SrAu2O4 (I41/a)
functional: r2SCAN+U
bulk modulus: 109 GPa

Ga2SiS (I-42d), (110)-oriented surface
functional: the study of adsorption in HSE06 (starting from r2SCAN's structures)
HSE06-calculated hydrogen adsorption energy ΔE_H: -0.20 eV

LiAg3O2 (Ibam)
functional: hybrid DFT (HSE06)
magnetic moment per atom: 0.00 μB/atom

Lu3Fe4Ge4 (Immm)
functional: DFT (r2SCAN)
formation energy: -0.49 eV/atom